formula; symmetry; case; theory; ionization potential [eV]
ZrTi3O8; I-42d; (110) surface; r2SCAN+rVV10; 7.2